Simulation summary

CeCoC2(010) surface [Cc], 7.8 Å film by DFT (PBEsol) → computed bandgap energy 0.0 eV
VMo3(010) surface [Immm], 6.5 Å film by HSE12s → computed bandgap energy 0.0 eV
PdCu2Au2 [C2/m] by DFT (PBEsol) → computed bandgap energy 0.0 eV
ScInN2 [Pmc21] by HISS → computed bandgap energy 3.4 eV
TiCoPtGa(100) surface [I-4m2], 9.6 Å film by DFT-LDA → computed bandgap energy 0.0 eV
Mg3RhPt2In3 [P-62m] by HSE12 → computed bandgap energy 0.0 eV
Ni2SeTe2 [P-1], (010) surface, 10.6 Å film by HSE06 hybrid DFT → computed bandgap energy 0.0 eV
ZrTiPd2Cu2Al2 [P-4m2] by r2SCAN meta-GGA → computed bandgap energy 0.0 eV
Y6In2C [Fm-3m] by HSE06 hybrid DFT → computed bandgap energy 0.0 eV
antifluorite magnesium methanide(111) surface, 9.4 Å film by WC → computed bandgap energy 0.7 eV
SrPdAuAs2(100) surface [P4/nmm], 8.9 Å film by HSE06 hybrid DFT → computed bandgap energy 0.0 eV
dithallium telluride [Cmcm] by DFT (PBEsol) → computed bandgap energy 0.0 eV